Computed values

Calculations on Ca3GeS4 (Pmm2) with PET-OMat-S (machine-learned potential) yield a softest optical mode frequency at q = 0 (negative if unstable) of 66.60 1/cm.

Calculations on K2YBiS4 (P2/m, monoclinic) (+1.5% uniaxial strain along [100]) with HISS+SOC yield a theoretical bandgap of 2.52 eV.